DFT results

Crystal & Space group & Theory & Result \\
\hline
Y$_2$AgAl & Pmma, orthorhombic & r2SCAN meta-GGA & ħω_p (intraband, unscreened) 3.18 eV; smallest principal Drude plasma energy ħω_p 2.95 eV; energy of the lowest plasmon mode 12.32 eV; negative of the ratio of the real to the imaginary part of the permittivity at 633 nm 0.01; solar absorptance α$_s$ (opaque) 45 %; visible transmittance T$_{vis}$ at a film thickness of 10 nm 25 % \\
Sr$_3$AuGa$_3$Ge$_2$ & P$\bar{6}$2m, hexagonal & r2SCAN meta-GGA & ħω_p (intraband, unscreened) 2.91 eV; smallest principal Drude plasma energy ħω_p 2.60 eV; energy of the lowest plasmon mode 12.99 eV; negative of the ratio of the real to the imaginary part of the permittivity at 633 nm 0.11; solar absorptance α$_s$ (opaque) 42 %; visible transmittance T$_{vis}$ at a film thickness of 10 nm 18 % \\
CaZrMn$_4$Si$_4$ & P4/mmm, tetragonal & r2SCAN meta-GGA & ħω_p (intraband, unscreened) 2.85 eV; smallest principal Drude plasma energy ħω_p 2.78 eV; energy of the lowest plasmon mode 17.77 eV; solar absorptance α$_s$ (opaque) 47 %; visible transmittance T$_{vis}$ at a film thickness of 10 nm 25 %; hyperbolic bandwidth 0.00 eV \\
Ca2Au15Sn2 & R-3m & r2SCAN meta-GGA & ħω_p (intraband, unscreened) 4.35 eV; smallest principal Drude plasma energy ħω_p 3.89 eV; negative of the ratio of the real to the imaginary part of the permittivity at 633 nm 0.71; solar absorptance α$_s$ (opaque) 32 %; visible transmittance T$_{vis}$ at a film thickness of 10 nm 33 %; hyperbolic bandwidth 0.00 eV \\
AuInSn & Pnma & r2SCAN meta-GGA & ħω_p (intraband, unscreened) 6.09 eV; smallest principal Drude plasma energy ħω_p 5.86 eV; energy of the lowest plasmon mode 12.65 eV; negative of the ratio of the real to the imaginary part of the permittivity at 633 nm 0.67; solar absorptance α$_s$ (opaque) 26 %; visible transmittance T$_{vis}$ at a film thickness of 10 nm 15 % \\
Sc2Mg2Ag2AuTl & P-4m2 & r2SCAN meta-GGA & ħω_p (intraband, unscreened) 4.61 eV; smallest principal Drude plasma energy ħω_p 4.38 eV; energy of the lowest plasmon mode 11.25 eV; negative of the ratio of the real to the imaginary part of the permittivity at 633 nm 0.35; solar absorptance α$_s$ (opaque) 40 %; visible transmittance T$_{vis}$ at a film thickness of 10 nm 40 % \\
Y$_2$InS & R3m, rhombohedral & r2SCAN+rVV10 & ħω_p (intraband, unscreened) 3.53 eV; smallest principal Drude plasma energy ħω_p 2.51 eV; energy of the lowest plasmon mode 13.03 eV; negative of the ratio of the real to the imaginary part of the permittivity at 633 nm 0.03; solar absorptance α$_s$ (opaque) 47 %; visible transmittance T$_{vis}$ at a film thickness of 10 nm 31 % \\
NaCl-type thulium arsenide & - & r2SCAN meta-GGA & ħω_p (intraband, unscreened) 2.02 eV; energy of the lowest plasmon mode 11.62 eV; solar absorptance α$_s$ (opaque) 63 %; visible transmittance T$_{vis}$ at a film thickness of 10 nm 39 %; average interband dielectric loss factor ε″ over the 800–2500 nm band 5.1 \\
Ti2IrCu & Fm-3m & r2SCAN meta-GGA & ħω_p (intraband, unscreened) 3.58 eV; energy of the lowest plasmon mode 7.53 eV; solar absorptance α$_s$ (opaque) 44 %; visible transmittance T$_{vis}$ at a film thickness of 10 nm 33 %; average interband dielectric loss factor ε″ over the 800–2500 nm band 43 \\
PtAg$_3$ & R$\bar{3}$m, rhombohedral & r2SCAN meta-GGA & ħω_p (intraband, unscreened) 7.35 eV; smallest principal Drude plasma energy ħω_p 6.11 eV; negative of the ratio of the real to the imaginary part of the permittivity at 633 nm 1.5; solar absorptance α$_s$ (opaque) 24 %; visible transmittance T$_{vis}$ at a film thickness of 10 nm 42 %; hyperbolic bandwidth 0.00 eV \\
La$_6$N$_5$F & C2/m, monoclinic & r2SCAN meta-GGA & ħω_p (intraband, unscreened) 3.98 eV; smallest principal Drude plasma energy ħω_p 3.90 eV; energy of the lowest plasmon mode 1.65 eV; energy width of the transparent range above the plasmon 0.50 eV; solar absorptance α$_s$ (opaque) 58 %; visible transmittance T$_{vis}$ at a film thickness of 10 nm 83 % \\
SrPd$_6$Bi$_4$ & P$\bar{6}$m2, hexagonal & r2SCAN meta-GGA & ħω_p (intraband, unscreened) 4.09 eV; smallest principal Drude plasma energy ħω_p 3.75 eV; energy of the lowest plasmon mode 11.97 eV; negative of the ratio of the real to the imaginary part of the permittivity at 633 nm 0.50; solar absorptance α$_s$ (opaque) 38 %; visible transmittance T$_{vis}$ at a film thickness of 10 nm 36 % \\
Co$_3$Cu & R$\bar{3}$m, rhombohedral & r2SCAN meta-GGA & ħω_p (intraband, unscreened) 7.14 eV; smallest principal Drude plasma energy ħω_p 6.57 eV; energy of the lowest plasmon mode 11.86 eV; negative of the ratio of the real to the imaginary part of the permittivity at 633 nm 0.51; solar absorptance α$_s$ (opaque) 30 %; visible transmittance T$_{vis}$ at a film thickness of 10 nm 23 % \\
Y2ScAl & P4/mmm & r2SCAN meta-GGA & ħω_p (intraband, unscreened) 2.29 eV; smallest principal Drude plasma energy ħω_p 1.67 eV; energy of the lowest plasmon mode 12.57 eV; negative of the ratio of the real to the imaginary part of the permittivity at 633 nm 0.45; solar absorptance α$_s$ (opaque) 42 %; visible transmittance T$_{vis}$ at a film thickness of 10 nm 31 % \\
Ta$_3$Ir$_4$Al & P4/mmm, tetragonal & r2SCAN meta-GGA & ħω_p (intraband, unscreened) 6.63 eV; smallest principal Drude plasma energy ħω_p 5.83 eV; solar absorptance α$_s$ (opaque) 42 %; visible transmittance T$_{vis}$ at a film thickness of 10 nm 21 %; hyperbolic bandwidth 0.00 eV; average interband dielectric loss factor ε″ over the 800–2500 nm band 15 \\
IrGa$_3$ & Imm2, orthorhombic & r2SCAN meta-GGA & ħω_p (intraband, unscreened) 2.27 eV; smallest principal Drude plasma energy ħω_p 1.63 eV; energy of the lowest plasmon mode 15.11 eV; solar absorptance α$_s$ (opaque) 48 %; visible transmittance T$_{vis}$ at a film thickness of 10 nm 18 %; hyperbolic bandwidth 0.00 eV \\
Sc6Ga2C & Fm-3m & r2SCAN meta-GGA & ħω_p (intraband, unscreened) 2.24 eV; energy of the lowest plasmon mode 14.05 eV; negative of the ratio of the real to the imaginary part of the permittivity at 633 nm 0.11; solar absorptance α$_s$ (opaque) 51 %; visible transmittance T$_{vis}$ at a film thickness of 10 nm 33 %; average interband dielectric loss factor ε″ over the 800–2500 nm band 24 \\
MgIrSb & Pnma, orthorhombic & r2SCAN meta-GGA & ħω_p (intraband, unscreened) 4.42 eV; smallest principal Drude plasma energy ħω_p 4.30 eV; energy of the lowest plasmon mode 18.06 eV; negative of the ratio of the real to the imaginary part of the permittivity at 633 nm 0.03; solar absorptance α$_s$ (opaque) 44 %; visible transmittance T$_{vis}$ at a film thickness of 10 nm 34 % \\
SrAu11Sn & C2/m & r2SCAN meta-GGA & ħω_p (intraband, unscreened) 4.91 eV; smallest principal Drude plasma energy ħω_p 4.35 eV; negative of the ratio of the real to the imaginary part of the permittivity at 633 nm 0.92; solar absorptance α$_s$ (opaque) 29 %; visible transmittance T$_{vis}$ at a film thickness of 10 nm 34 %; hyperbolic bandwidth 0.00 eV \\
YRhIr & Imma, orthorhombic & r2SCAN meta-GGA & ħω_p (intraband, unscreened) 3.08 eV; energy of the lowest plasmon mode 10.22 eV; negative of the ratio of the real to the imaginary part of the permittivity at 633 nm 0.39; solar absorptance α$_s$ (opaque) 33 %; visible transmittance T$_{vis}$ at a film thickness of 10 nm 16 %; hyperbolic bandwidth 0.00 eV \\
Cr$_6$AlGe & Pm$\bar{3}$, cubic & r2SCAN meta-GGA & ħω_p (intraband, unscreened) 2.16 eV; energy of the lowest plasmon mode 19.64 eV; solar absorptance α$_s$ (opaque) 46 %; visible transmittance T$_{vis}$ at a film thickness of 10 nm 19 %; average interband dielectric loss factor ε″ over the 800–2500 nm band 34 \\
Ca3Cu2Zn2Si4 & Immm & r2SCAN meta-GGA & ħω_p (intraband, unscreened) 3.75 eV; smallest principal Drude plasma energy ħω_p 2.70 eV; energy of the lowest plasmon mode 14.09 eV; solar absorptance α$_s$ (opaque) 51 %; visible transmittance T$_{vis}$ at a film thickness of 10 nm 31 %; hyperbolic bandwidth 0.00 eV \\
LaMgNiGe$_2$ & P4/nmm, tetragonal & r2SCAN meta-GGA & ħω_p (intraband, unscreened) 3.71 eV; smallest principal Drude plasma energy ħω_p 1.83 eV; energy of the lowest plasmon mode 14.53 eV; solar absorptance α$_s$ (opaque) 47 %; visible transmittance T$_{vis}$ at a film thickness of 10 nm 24 %; hyperbolic bandwidth 0.00 eV \\
Sr$_2$Mg$_6$IrPt & Fm$\bar{3}$m, cubic & r2SCAN meta-GGA & ħω_p (intraband, unscreened) 3.80 eV; energy of the lowest plasmon mode 9.85 eV; solar absorptance α$_s$ (opaque) 50 %; visible transmittance T$_{vis}$ at a film thickness of 10 nm 28 %; average interband dielectric loss factor ε″ over the 800–2500 nm band 15 \\
Mg$_2$Ir$_5$BeB$_2$ & P4/mbm, tetragonal & r2SCAN meta-GGA & ħω_p (intraband, unscreened) 5.31 eV; negative of the ratio of the real to the imaginary part of the permittivity at 633 nm 0.11; solar absorptance α$_s$ (opaque) 40 %; visible transmittance T$_{vis}$ at a film thickness of 10 nm 39 %; average interband dielectric loss factor ε″ over the 800–2500 nm band 24 \\
Y$_3$InO & C2/c, monoclinic & r2SCAN meta-GGA & ħω_p (intraband, unscreened) 2.28 eV; smallest principal Drude plasma energy ħω_p 1.54 eV; energy of the lowest plasmon mode 12.60 eV; solar absorptance α$_s$ (opaque) 49 %; visible transmittance T$_{vis}$ at a film thickness of 10 nm 33 %; hyperbolic bandwidth 0.00 eV \\
Zr$_6$CO & R32, rhombohedral & r2SCAN meta-GGA & ħω_p (intraband, unscreened) 1.65 eV; smallest principal Drude plasma energy ħω_p 1.56 eV; energy of the lowest plasmon mode 16.27 eV; solar absorptance α$_s$ (opaque) 45 %; visible transmittance T$_{vis}$ at a film thickness of 10 nm 25 %; hyperbolic bandwidth 0.00 eV \\
MgPd$_9$In$_2$ & P4/mmm, tetragonal & r2SCAN meta-GGA & ħω_p (intraband, unscreened) 4.83 eV; smallest principal Drude plasma energy ħω_p 4.57 eV; negative of the ratio of the real to the imaginary part of the permittivity at 633 nm 0.30; solar absorptance α$_s$ (opaque) 35 %; visible transmittance T$_{vis}$ at a film thickness of 10 nm 20 %; hyperbolic bandwidth 0.00 eV \\
Ca$_2$PdGa$_2$ & C2/m, monoclinic & r2SCAN meta-GGA & ħω_p (intraband, unscreened) 3.28 eV; smallest principal Drude plasma energy ħω_p 2.06 eV; energy of the lowest plasmon mode 12.17 eV; negative of the ratio of the real to the imaginary part of the permittivity at 633 nm 0.55; solar absorptance α$_s$ (opaque) 37 %; visible transmittance T$_{vis}$ at a film thickness of 10 nm 33 % \\
Ca$_6$Si$_2$Bi & Immm, orthorhombic & r2SCAN meta-GGA & ħω_p (intraband, unscreened) 0.95 eV; energy of the lowest plasmon mode 11.86 eV; solar absorptance α$_s$ (opaque) 58 %; visible transmittance T$_{vis}$ at a film thickness of 10 nm 32 %; hyperbolic bandwidth 0.00 eV; average interband dielectric loss factor ε″ over the 800–2500 nm band 10 \\
Sc$_3$Ag$_2$Au & P4/mmm, tetragonal & r2SCAN meta-GGA & ħω_p (intraband, unscreened) 5.22 eV; smallest principal Drude plasma energy ħω_p 4.83 eV; energy of the lowest plasmon mode 11.18 eV; negative of the ratio of the real to the imaginary part of the permittivity at 633 nm 0.46; solar absorptance α$_s$ (opaque) 41 %; visible transmittance T$_{vis}$ at a film thickness of 10 nm 56 % \\
VRh$_4$Zn$_2$Ga & P4/mmm, tetragonal & r2SCAN meta-GGA & ħω_p (intraband, unscreened) 3.09 eV; smallest principal Drude plasma energy ħω_p 2.88 eV; energy of the lowest plasmon mode 14.09 eV; solar absorptance α$_s$ (opaque) 43 %; visible transmittance T$_{vis}$ at a film thickness of 10 nm 13 %; hyperbolic bandwidth 0.00 eV \\